With GW (G0W0 from LDA), we obtain for Al2 As1 P1 in P3m1, #156 (biaxially strained by +3.6% in the (0001) plane) a theoretical min. direct gap of 1.740 eV.